Computed values

- AsSbSTe2, sheet, +1.5% biaxial strain in its plane: LAK (remark: doubtful) ionization potential 6.1 eV
- C6 Co2 Eu5 in R-3m, rhombohedral: PBE+U formation energy 0.6 eV per atom
- monoclinic rubidium tantalate, +3.6% uniaxial strain along [010]: GGA-PBEsol (remark: doubtful) harmonic average of the effective mass of holes over crystal directions 5.234 m₀
- wurtzite beryllium telluride, +0.75% biaxial strain in the (0001) plane: GFN1-xTB (tight binding) strain energy 1.602 meV atom⁻¹, mean biaxial stress (tension positive) 1.578 GPa
- Ge1 Si2 in C2/c, monoclinic, -2.4% biaxial strain in the (001) plane: Tersoff (force field) strain energy 15.86 meV atom⁻¹, mean biaxial stress (tension positive) -5.214 GPa
- Pt1 S4 Ti1 in P2/m, monoclinic: PBE+D3(BJ) unit cell dimension a 5.444 Å, b 3.477 Å, c lattice constant 5.764 Å, crystallographic density D_x 5.653 g cm⁻³, mean NN distance 2.405 Å, conventional unit-cell parameter β 91.81 degrees
- Cs4 F5 Rb1 in C2/m, monoclinic: HSE06@PBE calculated band gap E_g 7.2 eV
- tetragonal CuMnAs in P4/nmm, tetragonal, -3% biaxial strain in the (001) plane: GGA-PBE atomic volume 14 A^3/atom
- Ca2 Mn1 O6 Ti1 in P4/mmm, tetragonal, at 4 GPa: revPBE (remark: not the ground state; doubtful) DOS near E_F (about ±0.2 eV) 0.051 states/eV per atom, electron spin polarization in an energy window around E_F 97.68 %
- Cs2NaI3 in P-3m1: GGA-PBE elastic modulus C13 8.44 GPa, elastic modulus C33 18.44 GPa, elastic modulus C44 7.60 GPa
- Mg7 O8 Zn1 in P2/m, monoclinic, -3% biaxial strain in the (010) plane: GGA-PBE static relative permittivity 11
- Pb4 Sn1 Te5 in I4/mmm, tetragonal: GGA-PBEsol bulk modulus B 45 GPa
- In1 N3 Sc2 in Cmc2_1, orthorhombic, on the lattice of InGa2N3: DFT-LDA (remark: doubtful) harmonic average of the effective mass of holes over crystal directions 3.537 m₀
- CoSi in Pmmn: GGA-PBE crystallographic density D_x 6.429 g cm⁻³, mean NN distance 2.345 Å, unit cell dimension a 2.756 Å, b 3.404 Å, c lattice constant 4.791 Å, ⟨d_NN⟩ (Co site, 10-fold coordination) 2.499 Å; vs measured: CoSi (P213): density = 6.56 g/cm³ (300 K)
- vanadium(IV) oxide (VO2) in Fm-3m, cubic: r²SCAN formation energy -2.3 eV per atom; vs measured: V2O4 (P21/c): formation enthalpy = -342 kcal/mol (298 K)
- NaCl-type cadmium(II) telluride: PET-OMat-S (machine-learned potential) G_Hill 20.33 GPa, aggregate Young's modulus Y (VRH) 52.48 GPa, elastic modulus C11 78.91 GPa, elastic modulus C12 23.32 GPa, elastic modulus C44 16.45 GPa, Hill-averaged Poisson ratio 0.291; vs measured: CdTe (F-43m): shear modulus = 14.2 GPa; CdTe (zincblende, F-43m): Young's modulus = 37 GPa, Poisson's ratio = 0.41